Simulation summary

crystal	case	method	remark	result
bare Al(111)	surface Al atom (bonded to 3 Al, and to 3 F of the adsorbate; 1.2 Å above the adsorbate-free surface's top heavy atom) beside the adsorbed product of the step WF5* → WF4* + F* (earlier: WF6 dissociates at its bond to F), coverage 0.91 per nm²	PBEsol ΔSCF on r2SCAN+rVV10 geometries	its lab check passed, but had no case like this; not fully relaxed in its magnetic state; may be in another magnetic state; the product may have lower forms	core-level Al 2p3/2 binding energy (from the Fermi level, calibrated to one measured line) 74.51 eV; core-level Al 2p3/2 binding-energy shift (relative to the substrate's own line) 1.86 eV
bare AlN(10-10)	surface Al atom (bonded to 3 N, and to Cl of the adsorbate; 0.1 Å below the adsorbate-free surface's top heavy atom; one of 2 alike) beside intact adsorbed Si2Cl6, coverage 1.08 per nm²	HSE06 ΔSCF on r2SCAN+rVV10 geometries	its lab check passed, but had no case like this; its calibration, in a metal, may not carry over; at best metastable, as a reacted form is lower	core-level Al 2p3/2 binding energy (from the vacuum level of the adsorbate-free surface, calibrated to one measured line) 78.17 eV
clean (1-102)-oriented α-Al2O3 surface	surface Al atom (bonded to 5 O, and to N of the adsorbate; 0.2 Å below the adsorbate-free surface's top heavy atom) beside intact adsorbed pyridine, coverage 0.82 × 10¹⁴ cm⁻²	r2SCAN ΔSCF on r2SCAN+rVV10 geometries	its calibration, in a metal, may not carry over	core-level Al 2p3/2 binding energy (from the vacuum level of the adsorbate-free surface, calibrated to one measured line) 79.07 eV